Task: estimate the MS2 result for a tantalum-on-vanadium substitution (site 1 of 2) in HfV2MoO6 (hafnium vanadium molybdenum oxide) (#146) (1 out of 8) (remark: doubtful: it includes the strain energy of another functional's geometry).
Answer: ΔE_sub -3.8 eV

Q: What does PBEsol give for a magnesium-on-zinc substitution in Cu6ZnO8 (copper zinc oxide) (#225) (1 out of 4)?
A: The ΔE_sub is -2.9 eV.

Task: estimate the PBEsol result for N substituting for B in ZrFe3B2 (P6/mmm) (1 in 12).
Answer: ΔE_sub 0.5 eV

Task: estimate the r²SCAN+SOC result for a sulfur-on-boron substitution in YRh3B2 (yttrium rhodium boride) (#191) (1 out of 12).
Answer: ΔE_sub 0.0 eV

Task: estimate the PET-OMAD-S (machine-learned potential) result for a gold-on-palladium substitution in La4PdZn intermetallic (#124) (1 out of 4) (remark: doubtful: it relaxed to a cell whose proportions differ from the given one's by over 8%).
Answer: ΔE_sub 0.0 eV

Task: estimate the r2SCAN result for an arsenic-on-selenium substitution (next to 4 Zn) in Zn2MgSSe2 (#44) (1 out of 10).
Answer: ΔE_sub 2.4 eV

Task: estimate the HSE06 result for a tungsten-on-niobium substitution in VNb2TaC4 (vanadium niobium tantalum carbide) (#123) (1 out of 8) (remark: doubtful: it includes the strain energy of another functional's geometry).
Answer: ΔE_sub 1.6 eV

Q: What does r2SCAN give for a sodium-on-iron substitution in rhombohedral bismuth ferrite (1 out of 8)?
A: The ΔE_sub is 1.7 eV.

Task: estimate the r2SCAN result for a platinum-on-rhodium substitution in TaRhCu4 intermetallic (#216) (1 out of 4).
Answer: ΔE_sub -0.4 eV

Q: What does LDA give for a silver-on-silicon substitution in wurtzstannite copper zinc silicon selenide (1 out of 4) (remark: doubtful: it includes the strain energy of another functional's geometry)?
A: The ΔE_sub is 2.3 eV.

Task: estimate the LDA result for a mercury-on-silver substitution in Tl2AgAsSe4 (#1) (1 out of 4).
Answer: ΔE_sub 0.5 eV

Q: What does vdW-DF-C09 give for a phosphorus-on-oxygen substitution (site 4 of 4) in CuK6Si2O8 (#2) (1 out of 16) (remark: doubtful: it includes the strain energy of another functional's geometry)?
A: The ΔE_sub is 6.3 eV.

Q: What does r2SCAN give for a bismuth-on-manganese substitution in MnCo2Al intermetallic (#225) (1 out of 8)?
A: The ΔE_sub is 2.9 eV.

Q: What does PBEsol give for Tl substituting for In in La3InO (R-3m) (1 in 7)?
A: The ΔE_sub is 0.2 eV.

Q: What does r2SCAN give for a gallium-on-aluminum substitution (site 3 of 3) in Sc6InAl5 intermetallic (#12) (1 out of 10)?
A: The ΔE_sub is -0.3 eV.

Task: estimate the r²SCAN+rVV10 result for a chromium-on-molybdenum substitution in V2MoAl intermetallic (#131) (1 out of 8).
Answer: ΔE_sub 0.5 eV